DFT results

InGa3AlAs3Sb2 (Cm) was studied in r2SCAN meta-GGA, where its energy relative to the composition-weighted average of Ga4AlAs3Sb2 and In4AlAs3Sb2 in their R3m forms equals 9.355 meV per atom.

Al1 As3 Ga2 In2 Sb2 (Cm) was studied in DFT (PBEsol), where its energy relative to the composition-weighted average of Ga4AlAs3Sb2 and In4AlAs3Sb2 in their R3m forms equals 6.521 meV per atom.